{"compound": "Zn6SSe5", "space_group": "Pmm2", "system": "Cd at the Zn position (site 3 of 4), 1 in 24", "method": "GW (G0W0 from r²SCAN)", "theoretical widest band gap in the vicinity of the Fermi level [eV]": 2.520, "theoretical E_LUMO − E_HOMO [eV]": 2.520}
{"compound": "InSbSe3", "space_group": "P3m1", "method": "HSE06+D3", "unit-cell edge length a [Å]": 3.988, "c [Å]": 9.661, "density [g/cm^3]": 5.907, "mean nearest-neighbor separation [Å]": 2.746, "average layer spacing d_avg [Å]": 9.661, "experiment": "InSbSe3 (α, orthorhombic): density = 6.07 g/cm³"}